RPBE//r2SCAN+rVV10 run on α-cristobalite SiO2(101) with 4.9 single silanols per nm², etch step H(g) → H (on the site's own Si), with the surface's Si-C parted (the first reaction of H• near the Si-O back bond of (*CH2)2(*O)SiF; CH2 in place of two of the site's O neighbours), 1.63 nm² cell (remark: not checked against measurements) finished: adsorption energy before reaction (negative if bound) = -0.02 eV, reaction energy (from the separated reactants to the product) = 0.39 eV